Computed values

MgNdCo2P2 (P-3m1) by BEEF-vdW => total magnetic moment per atom 0.57 Bohr magnetons per atom
Ti3RuCd2 (P4/mmm) by PBEsol => total magnetic moment per atom 0.09 Bohr magnetons per atom
CaCu3Ti2 (P4/mmm, no. 123), lattice parameters set to CaTi2Ir3 values by LDA => total magnetic moment per atom 0.10 Bohr magnetons per atom
Ti2CoGa (F-43m) by WC => total magnetic moment per atom 0.50 Bohr magnetons per atom
ordered Hf0.5Ti1.5Zn (P-3m1, no. 164), lattice parameters set to HfTi3Al2 values by LDA => total magnetic moment per atom 0.00 Bohr magnetons per atom
GaNi2Pd (P4/mmm, no. 123), (110) biaxial strain, ε = +1.6% by HSEsol => total magnetic moment per atom 0.32 Bohr magnetons per atom
MnSi4 (I4/mmm, no. 139) by HSE12 => total magnetic moment per atom 0.39 Bohr magnetons per atom
BaIrSiO6 (P312), -2% uniaxial strain along [11-20] by r2SCAN => total magnetic moment per atom 0.33 Bohr magnetons per atom
VZn3 (Fmmm, no. 69) by WC => total magnetic moment per atom 0.54 Bohr magnetons per atom
Mn3S2Te2Zn (R3m, no. 160), lattice parameters set to Cd3ZnS2Te2 values by PBEsol => total magnetic moment per atom 1.86 Bohr magnetons per atom
GdPb3 (R-3m, no. 166) by r2SCAN => total magnetic moment per atom 1.79 Bohr magnetons per atom
Cu8Mn (I4/mmm, no. 139) by r2SCAN (remark: not the ground state) => total magnetic moment per atom 0.48 Bohr magnetons per atom
ErMnNi4 (F-43m, no. 216) by PBEsol => total magnetic moment per atom 1.39 Bohr magnetons per atom
CoMnNi10 (C2/m, no. 12) by SOGGA => total magnetic moment per atom 0.91 Bohr magnetons per atom
CaFO4Ru (C2/m, no. 12) by HISS => total magnetic moment per atom 0.14 Bohr magnetons per atom
AuBa2CuO4 (P4/mmm, no. 123) by HSE06 => total magnetic moment per atom 0.00 Bohr magnetons per atom
MnS2Sc2Se2 (P1, no. 1) by PBEsol+SOC => total magnetic moment per atom 0.71 Bohr magnetons per atom
B4CoFe4Ni (C2/m, no. 12) by r2SCAN => total magnetic moment per atom 1.18 Bohr magnetons per atom
CoMn3B2 (Fmm2), on the lattice of PdMn3B2 by r2SCAN-L => total magnetic moment per atom 1.59 Bohr magnetons per atom
AlBiLaO6Ru (R3, no. 146), under 6 GPa by PBEsol+SOC => total magnetic moment per atom 0.10 Bohr magnetons per atom
Fe3GaZn2 (P6/mmm, no. 191) by PBEsol (remark: not the ground state) => total magnetic moment per atom 0.00 Bohr magnetons per atom
Co2GaLiSe4 (I-42m, no. 121) by ωB97X => total magnetic moment per atom 0.00 Bohr magnetons per atom
Au4CuMn (P2/m, no. 10) by r2SCAN => total magnetic moment per atom 0.74 Bohr magnetons per atom
MnFeIr2 (I-4m2) by PBEsol (remark: doubtful) => total magnetic moment per atom 0.20 Bohr magnetons per atom
CoPd3 (P4/mmm), +2% biaxial strain in the (001) plane by PBEsol => total magnetic moment per atom 0.75 Bohr magnetons per atom [experiment: unstrained CoPd3 (phase not stated): saturation moment per atom = 0.84 μB]
O5VW (P4/n, no. 85) by PBEsol => total magnetic moment per atom 0.14 Bohr magnetons per atom
stannite Cu2MnSe4Sn, +2% (001) biaxial strain, out-of-plane dimension fixed by optB88-vdW => total magnetic moment per atom 0.61 Bohr magnetons per atom
Fe5Ni (P4/mmm), +1.5% uniaxial strain along [001] by LDA (remark: not the ground state) => total magnetic moment per atom 2.13 Bohr magnetons per atom
CoGaIr2 (P4/mmm, no. 123) by r2SCAN (remark: not the ground state) => total magnetic moment per atom 0.80 Bohr magnetons per atom
AgCo4Nb (F-43m, no. 216), lattice parameters set to NbAgCu4 values by WC => total magnetic moment per atom 0.65 Bohr magnetons per atom
CoO (Cmc2_1, no. 36) by HSE12s (remark: doubtful: it relaxed to a cell whose proportions differ from the given one's by over 8%) => total magnetic moment per atom 0.00 Bohr magnetons per atom
Sr2LaFe3O9 (P-3m1) by r2SCAN+SOC => total magnetic moment per atom 0.80 Bohr magnetons per atom